Simulation summary

SrCaO2 (P4/mmm)
functional: GGA-PBEsol
volume: 15.3 Å^3/atom